{"compound": "FeAl2N3", "space_group": "I-4m2", "system": "temperature: 300", "method": "Boltzmann equation in r2SCAN", "mean relative phonon linewidth at 300 K (BTE, r2SCAN) [%]": 0.28, "off-diagonal share of the lattice thermal conductivity at 300 K from r2SCAN Boltzmann transport [%]": 0.05}
{"compound": "CuPtO₂ (copper platinum oxide)", "space_group": "Pmna, #53", "system": "temperature: 300", "method": "Boltzmann equation in r2SCAN+rVV10", "mean relative phonon linewidth at 300 K (BTE, r2SCAN) [%]": 0.58, "off-diagonal share of the lattice thermal conductivity at 300 K from r2SCAN Boltzmann transport [%]": 0.25}
{"compound": "Si₂C₃H₆", "space_group": "Fd3̄m, #227", "system": "temperature: 300", "method": "Boltzmann equation in r2SCAN", "mean relative phonon linewidth at 300 K (BTE, r2SCAN) [%]": 30.29}
{"compound": "Tl2SeS", "space_group": "Fmmm", "system": "temperature: 300", "method": "Boltzmann equation in r2SCAN+rVV10", "mean relative phonon linewidth at 300 K (BTE, r2SCAN) [%]": 12.34}
{"compound": "CrGeS3", "space_group": "R-3", "system": "temperature: 300", "method": "Boltzmann equation in r2SCAN+rVV10", "mean relative phonon linewidth at 300 K (BTE, r2SCAN) [%]": 0.53, "off-diagonal share of the lattice thermal conductivity at 300 K from r2SCAN Boltzmann transport [%]": 0.50}
{"compound": "HgCd₅O₆ (mercury cadmium oxide)", "space_group": "C2/m, #12", "method": "Boltzmann equation in r2SCAN", "mean relative phonon linewidth at 300 K (BTE, r2SCAN) [%]": 7.66}
{"compound": "Mg5Al6O14", "space_group": "P-1", "system": "temperature: 300", "method": "Boltzmann equation in r2SCAN", "mean relative phonon linewidth at 300 K (BTE, r2SCAN) [%]": 0.99, "off-diagonal share of the lattice thermal conductivity at 300 K from r2SCAN Boltzmann transport [%]": 7.59}
{"compound": "magnesiochromite (Cr₂MgO₄)", "system": "temperature: 300", "method": "Boltzmann equation in r2SCAN", "mean relative phonon linewidth at 300 K (BTE, r2SCAN) [%]": 0.46, "off-diagonal share of the lattice thermal conductivity at 300 K from r2SCAN Boltzmann transport [%]": 1.40}
{"compound": "AgTe₄ (silver telluride)", "space_group": "C2, #5", "system": "temperature: 300", "method": "Boltzmann equation in r2SCAN+rVV10", "mean relative phonon linewidth at 300 K (BTE, r2SCAN) [%]": 10.98}
{"compound": "GaRu₄TaTiGe", "space_group": "P4/mmm, #123", "system": "temperature: 300", "method": "Boltzmann equation in r2SCAN", "mean relative phonon linewidth at 300 K (BTE, r2SCAN) [%]": 0.29, "off-diagonal share of the lattice thermal conductivity at 300 K from r2SCAN Boltzmann transport [%]": 0.96}
{"compound": "Ga₂MnGeN₄", "space_group": "I4̄2m, #121", "system": "temperature: 300", "method": "Boltzmann equation in r2SCAN+rVV10", "mean relative phonon linewidth at 300 K (BTE, r2SCAN) [%]": 0.41, "off-diagonal share of the lattice thermal conductivity at 300 K from r2SCAN Boltzmann transport [%]": 0.22}
{"compound": "CuAlO₂ (copper aluminum oxide)", "space_group": "Pna2₁, #33", "method": "Boltzmann equation in r2SCAN", "mean relative phonon linewidth at 300 K (BTE, r2SCAN) [%]": 10.49}
{"compound": "Cr₃MoO₆ (chromium molybdenum oxide)", "space_group": "R3, #146", "system": "temperature: 300", "method": "Boltzmann equation in r2SCAN", "mean relative phonon linewidth at 300 K (BTE, r2SCAN) [%]": 0.68, "off-diagonal share of the lattice thermal conductivity at 300 K from r2SCAN Boltzmann transport [%]": 0.68}
{"compound": "MgNiO₂ (magnesium nickel oxide)", "space_group": "R3̄m, #166", "system": "temperature: 300", "method": "Boltzmann equation in r2SCAN", "mean relative phonon linewidth at 300 K (BTE, r2SCAN) [%]": 1.10, "off-diagonal share of the lattice thermal conductivity at 300 K from r2SCAN Boltzmann transport [%]": 1.00}
{"compound": "K2CuV2O7", "space_group": "P-421m", "system": "temperature: 300", "method": "Boltzmann equation in r2SCAN+rVV10", "mean relative phonon linewidth at 300 K (BTE, r2SCAN) [%]": 14.95}
{"compound": "In₂Se₃ (indium selenide)", "space_group": "Cc, #9", "system": "temperature: 300", "method": "Boltzmann equation in r2SCAN+rVV10", "mean relative phonon linewidth at 300 K (BTE, r2SCAN) [%]": 8.78}
{"compound": "CuHg2GaSe4", "space_group": "I-42m", "system": "temperature: 300", "method": "Boltzmann equation in r2SCAN", "mean relative phonon linewidth at 300 K (BTE, r2SCAN) [%]": 5.30, "off-diagonal share of the lattice thermal conductivity at 300 K from r2SCAN Boltzmann transport [%]": 10.00}
{"compound": "ZnRb₂GeTe₄", "space_group": "C2/c, #15", "system": "temperature: 300", "method": "Boltzmann equation in r2SCAN+rVV10", "mean relative phonon linewidth at 300 K (BTE, r2SCAN) [%]": 10.41}
{"compound": "Cs₂SeO₄", "space_group": "Pnma, #62", "system": "temperature: 300", "method": "Boltzmann equation in r2SCAN", "mean relative phonon linewidth at 300 K (BTE, r2SCAN) [%]": 23.50}
{"compound": "MgCrIrS4", "space_group": "Imma", "system": "temperature: 300", "method": "Boltzmann equation in r2SCAN", "mean relative phonon linewidth at 300 K (BTE, r2SCAN) [%]": 0.45, "off-diagonal share of the lattice thermal conductivity at 300 K from r2SCAN Boltzmann transport [%]": 0.72}
{"compound": "Cd₃Ag₆As₄Se₉S₃", "space_group": "R3, #146", "system": "temperature: 300", "method": "Boltzmann equation in r2SCAN", "mean relative phonon linewidth at 300 K (BTE, r2SCAN) [%]": 9.38}
{"compound": "Mg₆PN₃", "space_group": "Ia3̄, #206", "system": "temperature: 300", "method": "Boltzmann equation in r2SCAN", "mean relative phonon linewidth at 300 K (BTE, r2SCAN) [%]": 9.31}
{"compound": "GdMgRuB6", "space_group": "Pbam", "system": "temperature: 300", "method": "Boltzmann equation in r2SCAN", "mean relative phonon linewidth at 300 K (BTE, r2SCAN) [%]": 0.38, "off-diagonal share of the lattice thermal conductivity at 300 K from r2SCAN Boltzmann transport [%]": 1.22}
{"compound": "Cs₂La₂SeO₆TeI₄", "space_group": "Pm, #6", "system": "temperature: 300", "method": "Boltzmann equation in r2SCAN", "mean relative phonon linewidth at 300 K (BTE, r2SCAN) [%]": 9.30}
{"compound": "GdRu₂Sb (gadolinium ruthenium antimonide)", "space_group": "Fm3̄m, #225", "system": "temperature: 300", "method": "Boltzmann equation in r2SCAN", "mean relative phonon linewidth at 300 K (BTE, r2SCAN) [%]": 0.66, "off-diagonal share of the lattice thermal conductivity at 300 K from r2SCAN Boltzmann transport [%]": 1.72}
{"compound": "Cs₂BiVO₆", "space_group": "P2₁2₁2₁, #19", "method": "Boltzmann equation in r2SCAN", "mean relative phonon linewidth at 300 K (BTE, r2SCAN) [%]": 10.90}
{"compound": "ZnK₄SeS₂", "space_group": "P2₁, #4", "method": "Boltzmann equation in r2SCAN", "mean relative phonon linewidth at 300 K (BTE, r2SCAN) [%]": 11.30}
{"compound": "Be₃CoS₄ (beryllium cobalt sulfide)", "space_group": "I4̄2m, #121", "system": "temperature: 300", "method": "Boltzmann equation in r2SCAN", "mean relative phonon linewidth at 300 K (BTE, r2SCAN) [%]": 0.37, "off-diagonal share of the lattice thermal conductivity at 300 K from r2SCAN Boltzmann transport [%]": 0.31}
{"compound": "RbAgCdTe₂ (rubidium silver cadmium telluride)", "space_group": "Cccm, #66", "method": "Boltzmann equation in r2SCAN+rVV10", "mean relative phonon linewidth at 300 K (BTE, r2SCAN) [%]": 21.80}
{"compound": "CuHg2GaTe4", "space_group": "I-42m", "system": "temperature: 300", "method": "Boltzmann equation in r2SCAN", "mean relative phonon linewidth at 300 K (BTE, r2SCAN) [%]": 4.00, "off-diagonal share of the lattice thermal conductivity at 300 K from r2SCAN Boltzmann transport [%]": 5.00}
{"compound": "Tl₂Sn₂S₃ (thallium tin sulfide)", "space_group": "C2/c, #15", "system": "temperature: 300", "method": "Boltzmann equation in r2SCAN+rVV10", "mean relative phonon linewidth at 300 K (BTE, r2SCAN) [%]": 9.31}
{"compound": "Tl₂CdSnTe₄ (thallium cadmium tin telluride)", "space_group": "I4̄2m, #121", "system": "temperature: 300", "method": "Boltzmann equation in r2SCAN", "mean relative phonon linewidth at 300 K (BTE, r2SCAN) [%]": 15.70}